W (Im-3m), kink in the [1-11]-oriented step on the (110) surface, 7-fold coordinated W site (neighbors within 3.28 Å) on vicinal (15 10 -3) with 8.8 Å wide terraces and a kink–kink distance of 10.0 Å, no reconstruction
functional: PBEsol
outward relaxation perpendicular to the vicinal surface relative to the bulk-terminated position: -0.22 Å
average bond length change relative to bulk: -3.7 %
centroid of the occupied d-projected DOS with respect to EF: -2.19 eV

beta-Si3N4 (P63/m), interstitial Fe, neutral, 2 unpaired electrons, 1e20 defects/cm³
functional: PBEsol (partly with r²SCAN force constants) + T-matrix and Boltzmann transport
remark: the same calculation in r2SCAN missed its lab check; leaves out scattering by the defect's spin or reorientation; this method makes the pure crystal's conductivity far too high; rough, as an atom is too loosely held to be harmonic
avg. phonon-defect scattering rate (ΔIFC only, f = 2 THz): 1.4 ns⁻¹
avg. phonon-defect scattering rate (ΔIFC only, f = 3 THz): 130 ns⁻¹
avg. phonon-defect scattering rate (ΔIFC only, f = 4 THz): 37 ns⁻¹
avg. phonon-defect scattering rate (ΔIFC only, f = 6 THz): 77 ns⁻¹
avg. phonon-defect scattering rate (ΔIFC only, f = 8 THz): 170 ns⁻¹
avg. phonon-defect scattering rate (ΔIFC only, f = 12 THz): 130 ns⁻¹

monoclinic HfO2 (P21/c), Sn_Hf–F_O, charge 0, spin 1/2, on the O site with 3 Hf at a mean 2.08 Å, about C1 symmetry, nucleus: O with 3 Hf at 2.12 to 2.22 Å and 1 Sn at 2.32 Å, 2.32 Å from the atom with the most spin
functional: DD-PBE0 on HSE06 geometries
remark: this charge is never the stable one
¹⁷O isotropic hyperfine coupling constant: -49.0 MHz
anisotropic ¹⁷O hyperfine coupling constant b (A∥ = a + 2b): -9.00 MHz
electric quadrupole interaction constant eQV_zz/h of O-17: -0.73 MHz
net unpaired spin inside the atomic Voronoi polyhedron: 0.068 electrons

silanol-terminated SiO2 (α-cristobalite, (101) face) with 4.9 single ≡Si–OH sites per nm², C atom (bonded to 3 H and C; one of 9 alike) of intact adsorbed Ga(tBu)3, surface concentration Γ = 0.61 nm⁻²
functional: r²SCAN ΔSCF on r²SCAN+rVV10 geometries
remark: its lab check passed, but had no case like this
C 1s binding energy (referenced to the vacuum level of the adsorbate-free surface, calibrated to one measured line): 289.38 eV

bare Ge(100) in the p(2×2) buckled-dimer reconstruction, C atom (bonded to H, N and C; C-N 1.34 Å, C-C 1.41 Å) of intact adsorbed pyrrole, surface concentration Γ = 0.78 nm⁻²
functional: r²SCAN on r²SCAN+rVV10 geometries
Q_Bader of C (ground state): 0.39 e

reaction Rh(EtCp)(chd)* → Rh(cyclo[C(CHCH3)CHCHCHCH])(chd)* + H* on Rh(111) precovered with 5.7 NH per nm², 1.57 nm² cell, chd: 1,3-cyclohexadiene
functional: RPBE//rev-vdW-DF2
remark: the barrier may be too high, as the path starts above the reactants' lowest state; the reactant is unbound in this method, so this means little
Ea from the adsorbed reactant: 2.19 eV

Si (Fd-3m), Ca_i at the core of the undissociated screw dislocation, Burgers vector 1/2⟨110⟩, line along ⟨110⟩, core structure: glide set, reconstructed with a double period, one defect per 15.4 Å of line
functional: HSE06 on r²SCAN geometries
remark: the same calculation in r2SCAN missed its lab check
dislocation binding energy with the Fermi level at the middle of the band gap, positive if attractive, defect charge +2 in the bulk and +1 at the dislocation core: 2.13 eV
Eb to the dislocation (q = +2, Eb > 0 attractive): 2.04 eV
Eb to the dislocation (q = +1, Eb > 0 attractive): 2.47 eV

dissociation H2O* → OH* + H* on the Mo(110) surface precovered with 1.1 toluene molecules per nm², slab area 1.75 × 10⁻¹⁴ cm² per cell
functional: r²SCAN+rVV10//rev-vdW-DF2
remark: the same calculation in rev-vdW-DF2 missed its lab check on clean surfaces' barriers; the clean surface's cell may differ in width
transition-state energy relative to that on the clean surface, both referenced to the gas phase: 0.08 eV

CH3OH(ads) → CH2OH(ads) + H(ads) on Ru(0001) at a CH2CHCH2 precoverage of 2.9 nm⁻², slab area 1.02 × 10⁻¹⁴ cm² per cell
functional: optB88-vdW//rev-vdW-DF2
remark: not checked against measurements
reaction energy at infinite separation of the adsorbed species: -0.03 eV

cubic Y2O3 (Ia-3), N_O–Ca_Y, q = +3, point group C1
functional: HSE06 at r²SCAN's lattice
average distance between the defect N atom and 2 neighboring O atoms: 1.353 Å

the aqueous cleavage of the Si-O bond of Si(OH)2-O in the ring Si(OH)2O(SiH2O) (a cluster model of strained SiO2) by H3PO4 with H3O⁺, 3 further explicit waters, etchant at 1 mol/L, its parts already together, associative path
functional: PBE0-D3(BJ)/SMD//B3LYP-D4
remark: this method missed its lab check
Gibbs free energy of the reactant complex relative to the separated reactants at 25 °C: 19.9 kJ mol⁻¹
ΔG_TS1 relative to the sum of the isolated reactants (Si–O bond making, T = 25 °C): 30.5 kJ mol⁻¹
ΔG of the adduct intermediate with respect to the separate reactants at 25 °C: 6.1 kJ mol⁻¹
G_rel of transition state 2 (H transfer and Si–O bond rupture, 25 °C, zero at the isolated reactants): 4.0 kJ mol⁻¹
Gibbs free energy of the product complex relative to the separated reactants at 25 °C: -74.3 kJ mol⁻¹

the reaction Co(Me-amd)2* → Co(CH3NC(CH3)NCH2)(Me-amd)* + H* on Co/Si-terminated CoSi(100) precovered with 14.1 Si per nm², 1.56 nm² cell, Me-amd: N,N'-dimethylacetamidinate
functional: optB88-vdW//rev-vdW-DF2
remark: the same calculation in rev-vdW-DF2 missed its lab check on clean surfaces' barriers; the surface itself rearranges
Ea from the adsorbed reactant: 1.39 eV
transition-state energy referenced to the vapor-phase reactant: -2.80 eV

m-ZrO2, V_O–Ga_Zr, charge 0, spin 1/2, on the O site with 3 Zr at a mean 2.09 Å, about C1 symmetry, nucleus: Zr with 7 O at 2.06 to 2.29 Å, 3.4 Å from the atom with the most spin
functional: DD-PBE0 on HSE06 geometries
remark: hardly checked against measurements for such a metal; this charge is never the stable one; the orbital term is left out, and may be large; the isotropic part lacks core polarization
Zr-91 spin-dipolar hyperfine constant A_dip (A∥ = A_iso + 2A_dip): 0.39 MHz

the reaction cyclo[CH(SiI3)CHCHCHCH]* → (Cp)* + SiI3* on Ni/Si-terminated NiSi(010) (axes b < a < c)
functional: harmonic transition-state theory on RPBE//rev-vdW-DF2
remark: an adsorbate has partly split
log10 of the site-normalized backward rate constant in s⁻¹ at unit coverages, 300 °C: -2.0

ZrN (Fm-3m), S bound to the N vacancy, S uptake from H2S with H2 evolution, at a site bordered by 6 Zr, counting the cost of creating the vacancy by moving one N to its elemental phase
functional: r²SCAN+rVV10 on rescaled r²SCAN geometries
remark: not checked against measurements
solution energy without ZPE correction: 2.77 eV
solution energy including r2SCAN zero-point energy: 2.71 eV

dissociation of adsorbed Ta(CH3O)4(NH) to adsorbed Ta(CH3O)4 and NH on N-terminated ε-TaN(10-11)
functional: harmonic transition-state theory on RPBE//rev-vdW-DF2
log10 of the rate constant of the forward reaction in s⁻¹ at 200 °C: 11.3
log10 of the rate constant of the forward reaction in s⁻¹ at 300 °C: 11.7
log10 of the rate constant of the forward reaction in s⁻¹ at 400 °C: 12.0
log10 of the site-normalized backward rate constant in s⁻¹ at unit coverages, 300 °C: 0.8